* Hf2GaC (space group R3m), neutral Hf vacancy (site 2 of 2), 28-atom cell, from the pure elements: PET-OMat-S (machine-learned potential) E_f 4.56 eV
* Ru5Pt3 (space group No. 35), neutral Ru vacancy (next to 4 Pt and 8 Ru), Ru-rich case, periodic cell with 32 atoms: HSE06 (remark: doubtful: it includes the strain energy of another functional's geometry) E_f 1.55 eV
* Hf5NbN6 (space group No. 187), neutral H interstitial, 48-site supercell, all Δμ = 0 relative to the elemental phases: PBEsol E_f 0.38 eV
* ordered Mg0.25Cd0.5Hg0.25S (space group No. 156), neutral S on the Hg site, 32-site supercell, all Δμ = 0 relative to the elemental phases: PBEsol E_f 1.62 eV
* SrPtGa (space group No. 187), neutral Ga vacancy, 24-site supercell, all Δμ = 0 relative to the elemental phases: HSE06 (remark: doubtful: it includes the strain energy of another functional's geometry) E_f 1.36 eV
* ordered Mg0.5Cd0.25Zn0.25O (space group No. 8), neutral O vacancy (next to 2 Cd, 1 Mg and 1 Zn), 32-site supercell, all Δμ = 0 relative to the elemental phases: LDA (remark: doubtful: it includes the strain energy of another functional's geometry) E_f 3.17 eV
* D019 Co3Pt (space group No. 194), neutral Co vacancy, Pt-rich case, periodic cell with 24 atoms: HSE06 (remark: doubtful: it includes the strain energy of another functional's geometry) E_f -0.66 eV
* WPt12 (space group No. 204), neutral C interstitial, W-rich case, periodic cell with 26 atoms: r²SCAN E_f 1.90 eV
* IrPt7 (space group No. 225), neutral Ir vacancy, Pt-rich case, periodic cell with 32 atoms: HSE06 (remark: doubtful: it includes the strain energy of another functional's geometry) E_f 1.31 eV
* BaPd4SnP2 (space group No. 123), neutral P on the Pd site, 32-site supercell, all Δμ = 0 relative to the elemental phases: r²SCAN+SOC (remark: doubtful: it includes the strain energy of another functional's geometry) E_f 0.91 eV
* Ca2CoPt3Si4 (space group No. 115), neutral Co on the Pt site (5-fold site), 30-site supercell, all Δμ = 0 relative to the elemental phases: PBEsol E_f 0.97 eV
* Ba3Y2MoO9 (space group No. 164), neutral O vacancy (6-fold site), 30-site supercell, all Δμ = 0 relative to the elemental phases: HSE06 (remark: doubtful: it includes the strain energy of another functional's geometry) E_f 5.09 eV